Simulation summary

Task: estimate the HSE result for a neutral Te vacancy (VTe) (site 4 of 4) in W3MoSe4Te4 (space group P3m1, trigonal) (36-atom cell).
Answer: calculated largest energy gap near the Fermi level 0.498 eV and calculated highest occupied to lowest unoccupied eigenvalue gap 0.498 eV

Task: estimate the vdW-DF-cx result for an ultrathin sheet of AlCl3 (space group C2/m, monoclinic) (1 layer) (remark: doubtful).
Answer: effective mass of electrons 1.50 m₀